Simulation summary

clean (100)-oriented TiN surface, bis(ethylcyclopentadienyl)ruthenium adsorbed on a full inhibitor layer of diethyl sulfide (bound by Et2S → C2H5S* + C2H5*; 2.2 per nm²), surface cell area 1.78 nm²; r²SCAN+rVV10 (remark: not checked against measurements); energy of molecular adsorption, with negative values meaning bound: -0.82 eV
bare (110) face of tungsten, MoF6 adsorbed on a full inhibitor layer of aniline (bound by aniline → C6H6N* + ½ H2; 2.7 per nm²), less one molecule per cell,, surface cell area 1.48 nm²; rev-vdW-DF2//r²SCAN+rVV10 (remark: not checked against measurements); energy of molecular adsorption, with negative values meaning bound: -4.02 eV
bare Mo(110), MoCl5 adsorbed on a full inhibitor layer of (dimethylamino)dimethyl(3,3,3-trifluoropropyl)silane (bound by SiMe2(C2H4CF3)(NMe2) → SiC7H15NF3* + ½ H2; 2.0 per nm²), less one molecule per cell,, 1.54 nm² cell; optB88-vdW//r²SCAN+rVV10 (remark: not checked against measurements; its electronic state is in doubt); energy of molecular adsorption, with negative values meaning bound: -6.33 eV
amorphous HfO2 surface bearing 6.7 OH groups per nm², Hf(NO3)4 adsorbed on a full inhibitor layer of aniline (bound by aniline + OH* → C6H6N* + H2O; 4.2 per nm²), less one molecule per cell,, surface cell area 1.19 nm²; r²SCAN+rVV10 (remark: not checked against measurements; one patch of a glass that a learned potential made); energy of molecular adsorption, with negative values meaning bound: -0.82 eV
hydroxylated monoclinic ZrO2(-111), with 4.5 bridging OH per nm², carrying the product of O-H* + RuCpEt(CO)2 → O-RuEt(CO)2* + CpH, H2 adsorbed, 1.33 nm² cell; rev-vdW-DF2//r²SCAN+rVV10 (remark: not checked against measurements; the reference surface relaxed to a lower form); energy of molecular adsorption, with negative values meaning bound: -0.08 eV
amorphous SiO2 with 4.1 OH per nm², tricarbonyl(trimethylenemethane)ruthenium adsorbed on a full inhibitor layer of octylphosphonic acid (bound by OctPO3H2 + OH* → PC8H18O3* + H2O; 4.1 per nm²), 1.45 nm² cell; ωB97M-V//r²SCAN+rVV10 (remark: not checked against measurements; one patch of a glass that a learned potential made; the slab has a lower form); energy of molecular adsorption, with negative values meaning bound: -0.66 eV
bare Ru(0001), HfCl4 adsorbed on a full inhibitor layer of 1,3-diisopropylimidazol-2-ylidene (bound by IiPr → C9H15N2* + ½ H2; 1.9 per nm²), less one molecule per cell,, 1.57 nm² cell; r²SCAN+rVV10 (remark: not checked against measurements); energy of molecular adsorption, with negative values meaning bound: -3.26 eV
bare (111) face of rhodium, tetrakis(dimethylamido)hafnium adsorbed on a full inhibitor layer of butanethiol (bound by BuSH → C4H9S* + ½ H2; 7.0 per nm²), less one molecule per cell,, surface cell area 0.99 nm²; optB88-vdW//r²SCAN+rVV10 (remark: not checked against measurements; its electronic state is in doubt; r2SCAN+rVV10's magnetism here may be an artefact; the reference layer relaxed to a lower form); energy of molecular adsorption, with negative values meaning bound: -0.89 eV
amorphous Al2O3 at an OH density of 7.2 per nm² with adsorbed Ru(chd)(CO)2*, formed by loss of CO from Ru(chd)(CO)3, H2 adsorbed, surface cell area 1.11 nm²; r²SCAN+rVV10 (remark: not checked against measurements; one patch of a glass that a learned potential made; the slab has a lower form); energy of molecular adsorption, with negative values meaning bound: -0.11 eV
wurtzite CoO(0001) with 5.7 bridging OH per nm² (a model of cobalt's native oxide), MoO2Cl2 adsorbed on a full inhibitor layer of butylphosphonic acid (bound by BuPO3H2 → PC4H10O3* + H*; 2.8 per nm²), 1.40 nm² cell; optB88-vdW//r²SCAN+rVV10 (remark: not checked against measurements; includes a rearrangement of the surface; this method nearly closes the oxide's gap); energy of molecular adsorption, with negative values meaning bound: -1.24 eV
bare (111) face of platinum, H2 adsorbed on a full inhibitor layer of acetic acid (bound by AcOH → C2H3O2* + ½ H2; 7.2 per nm²), surface cell area 1.67 nm²; RPBE//r²SCAN+rVV10 (remark: r2SCAN+rVV10 missed its lab check on layers' densities and losses; a bond of the adsorbed molecule is much longer than in the gas); energy of molecular adsorption, with negative values meaning bound: 0.54 eV
CoSi2(111) (bare, Si-Co-Si termination), tetrakis(dimethylamido)hafnium adsorbed on a full inhibitor layer of (dimethylamino)trimethylsilane (bound by SiMe3(NMe2) → SiC5H14N* + H*; 2.7 per nm²), less one molecule per cell,, surface cell area 1.10 nm²; optB88-vdW//r²SCAN+rVV10 (remark: not checked against measurements); energy of molecular adsorption, with negative values meaning bound: -1.53 eV
bare Co(0001), MoCl5 adsorbed on a full inhibitor layer of butylphosphonic acid (bound by BuPO3H2 → PC4H10O3* + ½ H2; 5.4 per nm²), less one molecule per cell,, 1.47 nm² cell; optB88-vdW//r²SCAN+rVV10 (remark: not checked against measurements; it binds more strongly between the inhibitors; the adsorbed precursor is ionized, so this holds only at about one per cell); energy of molecular adsorption, with negative values meaning bound: -1.46 eV
hydroxylated wurtzite ZnO(0001) (5.6 bridging OH/nm²), tetrakis(dimethylamido)hafnium adsorbed on a full inhibitor layer of butanethiol (bound by BuSH + OH* → C4H9S* + H2O; 5.5 per nm²), less one molecule per cell,, surface cell area 1.44 nm²; HSE06-D3(BJ)//r²SCAN+rVV10 (remark: not checked against measurements; the polar slab has an unscreened field); energy of molecular adsorption, with negative values meaning bound: -0.57 eV
bare (111) face of copper, bis(ethylcyclopentadienyl)ruthenium adsorbed on a full inhibitor layer of (dimethylamino)dimethyl(octyl)silane (bound by SiMe2(nOct)(NMe2) → SiC12H28N* + ½ H2; 1.3 per nm²), less one molecule per cell,, surface cell area 1.48 nm²; r²SCAN+rVV10 (remark: not checked against measurements); energy of molecular adsorption, with negative values meaning bound: -1.37 eV
silicon (100)-(2×1) surface in which every dimer carries one OH group and one hydrogen atom (OH always on the same side of the row), HfCl4 adsorbed on a full inhibitor layer of (dimethylamino)trimethylsilane (bound by SiMe3(NMe2) + H* → SiC3H9* + C2H7N; 3.4 per nm²), surface cell area 1.18 nm²; HSE06-D3(BJ)//r²SCAN+rVV10 (remark: not checked against measurements); energy of molecular adsorption, with negative values meaning bound: -0.42 eV